{"formula": "TaTiMo3", "sg": "I4mm", "xc": "AM05", "volume [Å³/atom]": 15.6}